NbMo5 (Cmmm) | HSE06 | ΔHf: -0.06 eV/atom
Pd4Au5 (C2/m) | r²SCAN | ΔHf: -0.11 eV/atom
Au2GaSb2 (Cmc21) | SevenNet-l3i5 (machine-learned potential) | ΔHf: -0.08 eV/atom
WAu7 (Fm-3m) | r²SCAN | ΔHf: 0.40 eV/atom
Pb7Bi3O2 (I4/mmm) | TM (remark: doubtful: it includes the strain energy of another functional's geometry) | ΔHf: -0.32 eV/atom
WIr2Co (P4/mmm) | MACE-MPA-0 (machine-learned potential) | ΔHf: -0.19 eV/atom
Co4Ru3Al (Cm) | MACE-MPA-0 (machine-learned potential) | ΔHf: 0.02 eV/atom
PbCdSn2SeS3 (Cm) | LDA (remark: doubtful: it includes the strain energy of another functional's geometry) | ΔHf: -0.52 eV/atom
MgGeSbAs (Ama2), C2 atomic arrangement with 58% mixed pairs | r²SCAN | ΔHf: -0.17 eV/atom
AgCdSbS4 (C2), C2 configuration | r²SCAN+D3(BJ) (remark: doubtful: it includes the strain energy of another functional's geometry) | ΔHf: -0.19 eV/atom
GeZrO3 (R3m) | rSCAN | ΔHf: -2.65 eV/atom
scandium aluminate (P21/m) | MACE-MPA-0 (machine-learned potential) | ΔHf: -3.44 eV/atom
Ti2TaFe (P4/mmm) | PBEsol | ΔHf: -0.19 eV/atom
Zr3MoC4 (R-3m) | PBEsol | ΔHf: -0.70 eV/atom
Mg2Co3Ga (R-3m) | SevenNet-l3i5 (machine-learned potential) | ΔHf: -0.14 eV/atom
MoMnAs (P-43m) | r²SCAN+rVV10 | ΔHf: 0.15 eV/atom
CdSnZn2O4 (P2/m) | MACE-MPA-0 (machine-learned potential) | ΔHf: -1.16 eV/atom
Mn2CrTe6 (C2/m) | SevenNet-l3i5 (machine-learned potential) (remark: doubtful: it includes the strain energy of another functional's geometry) | ΔHf: -0.20 eV/atom
GaAl4BAs6 (P3m1) | AM05 (remark: doubtful: it includes the strain energy of another functional's geometry) | ΔHf: -0.23 eV/atom
ZrHf3Se8 (R-3m) | SevenNet-l3i5 (machine-learned potential) (remark: doubtful: it includes the strain energy of another functional's geometry) | ΔHf: -1.33 eV/atom
Ta4VMo (Amm2) | MACE-MPA-0 (machine-learned potential) | ΔHf: -0.06 eV/atom
CuBGe4N4 (P-43m) | LDA (remark: doubtful: it includes the strain energy of another functional's geometry) | ΔHf: 1.26 eV/atom
uranyl fluoride (R-3m) | LDA | ΔHf: -3.41 eV/atom [measured: formation enthalpy -1648.1 kJ/mol (298.15 K)]
SrCuZnGe2 (I-4m2) | PBEsol | ΔHf: -0.42 eV/atom
Sc3P2Bi (P63/mmc) | PET-OMat-S (machine-learned potential) | ΔHf: -1.24 eV/atom
LaAuGe (P63/mmc) | MACE-MPA-0 (machine-learned potential) | ΔHf: -0.89 eV/atom
IrPd2Ge4 (P-1) | mBEEF (remark: doubtful: it includes the strain energy of another functional's geometry) | ΔHf: -0.38 eV/atom
B2PN (I-42d) | HSE06 | ΔHf: -0.48 eV/atom
tin monosulfide (P21/m) | MACE-MPA-0 (machine-learned potential) (remark: doubtful: it includes the strain energy of another functional's geometry) | ΔHf: -0.43 eV/atom [measured: SnS (Pnma): formation enthalpy -100 kJ/mol (298 K)]
Ga2B2N3As (Imm2) | RPA@r²SCAN | ΔHf: -0.01 eV/atom
TiNi5 (P63/mmc) | r²SCAN | ΔHf: -0.15 eV/atom
Al3AsSeS2 (Cm) | rev-vdW-DF2 | ΔHf: -0.42 eV/atom